First-principles data

[PBE] Mn3Fe3GaSi (R3m), +1.5% uniaxial strain along [0001] (remark: doubtful): volume = 11.7 Å^3/atom
[LDA] hexagonal ReS₂Se₂W (P6̄m2, #187) (remark: doubtful: it includes the strain energy of another functional's geometry): ΔEf = -0.57 eV atom⁻¹
[GW (G0W0 from PBE)] zinc-blende InP (F-43m): calculated electronic band gap = 1.10 eV [lab value: band gap = 1.42 eV (zincblende, direct)]
[r2SCAN] Mg3ZnO4 (Cmmm): calculated electronic band gap = 4.21 eV